Calculated properties

formula; space group; theory; remark; formation energy [eV/atom]
CsTcBr6; R-3m; PET-MAD-S 1.6 (machine-learned potential); -; -0.91
hafnium tantalum tungsten carbide HfTaW2C4; #12; vdW-DF-cx; doubtful: it includes the strain energy of another functional's geometry; -0.42
CrSn2; Fddd; r2SCAN; -; 0.31
intermetallic Au2AgSn; #160; SevenNet-0 (machine-learned potential); -; -0.05
lanthanum manganese phosphide LaMnP2; #166; r2SCAN; -; -0.98
CsNaO4PTl; #82; MACE-MPA-0 (machine-learned potential); -; -2.03
MoS2Te2Ti; #187; r²SCAN+rVV10; -; -0.73
rhenium molybdenum platinum selenide ReMo2PtSe8; #10; rev-vdW-DF2; -; -0.24